Task: estimate the r2SCAN result for Ba4SrCaO6 (C2/m).
Answer: computed band-gap energy 2.5 eV

Q: What does HSE06 give for Cu substituting for Zr in c-Zr3N4 (I-43d) (4.17% Cu)?
A: The computed maximum bandgap in the neighbourhood of the Fermi energy is 0.822 eV and the computed energy gap between occupied and unoccupied states is 0.000 eV.
Measurements on undoped Zr3N4 (cubic Th3P4 type, I-43d) find a band gap of 1.6 eV (direct; spectroscopy combined with theory, soft X-ray spectroscopy).

Q: What does vdW-DF3-opt2 give for stannite-type Cu2ZnGeTe4?
A: The computed band-gap energy is 0.0 eV.

Task: estimate the r2SCAN result for a (101) film of W2Cr (about 12 Å thick ({310} on the underlying cubic axes), with Si for the outermost W).
Answer: mean density of states in a window of roughly ±0.2 eV centred on EF 0.525 states/eV per atom

Task: estimate the HSE06 result for the (100) surface of PtNi2Cu5 (No. 139) (5.4 Å film).
Answer: mean density of states in a window of roughly ±0.2 eV centred on EF 0.216 states/eV per atom, spin polarization around the Fermi energy 18.51 % and maximum site-projected spin moment 0.955 Bohr magnetons

Q: What does PBEsol give for Sc5SiS4 (No. 87)?
A: The enthalpy of formation is -1.8 eV atom⁻¹.

Task: estimate the HSE06 result for the Pd_Cu defect (site 1 of 2) in AgCu6In (No. 187) (1 in 18) (remark: doubtful: it includes the strain energy of another functional's geometry).
Answer: ΔE_sub -0.8 eV

Task: estimate the HSE06 result for a (100) film of CaMgGa2Al (about 11 Å thick).
Answer: electron work function 3.9 eV